Calculated properties

We ran r2SCAN with a full core hole on an O atom (of a hydroxyl; neighbours Ga at 2.11 Å (which has 5 O), Zn at 2.11 Å (6 O), In at 2.19 Å (5 O); H at 0.969 Å; 0.97 Å from the defect) at interstitial H (charge +1; as a hydroxyl; nearest metals Ga at 2.6 Å, In at 2.6 Å, Zn at 2.6 Å, Zn at 2.9 Å and Ga at 3.2 Å) in amorphous InGaZnO4 (1 eV broadening, energy scale calibrated to ZnO's measured peak) (remark: not checked against measurements; a learned potential made the glass; includes a lasting rearrangement of the glass) and found that its O K-edge XAS peak cross-section (1st of 2 peaks) is 1.78 Mb and its O K-edge XAS peak cross-section (peak 2 of 2) is 0.74 Mb.